Li₇Nb₂C₃ (No. 164); a learned potential, which relaxed it where DFT didn't; volume, as a learned potential alone relaxes it: 16.01 Å³ per atom; formation energy, as a learned potential alone relaxes it: -0.096 eV per atom; energy above rivals, as a learned potential alone relaxes it: 159 meV per atom
Ag₂HgC₄N₄ (No. 2); a learned potential, which relaxed it where DFT didn't; volume, as a learned potential alone relaxes it: 18.85 Å³ per atom; formation energy, as a learned potential alone relaxes it: 0.598 eV per atom; energy above rivals, as a learned potential alone relaxes it: 627 meV per atom
MgTiRh₆B (No. 216); the learned potential PET-MAD, at its own relaxed structure and not DFT's; volume, as a learned potential alone relaxes it: 13.50 Å³ per atom; formation energy, as a learned potential alone relaxes it: -0.581 eV per atom; energy above rivals, as a learned potential alone relaxes it: 2 meV per atom
MgPd₃As₂O₁₂ (No. 10); the learned potential PET-MAD, at its own relaxed structure and not DFT's; volume, as a learned potential alone relaxes it: 12.00 Å³ per atom; formation energy, as a learned potential alone relaxes it: -1.010 eV per atom; energy above rivals, as a learned potential alone relaxes it: 90 meV per atom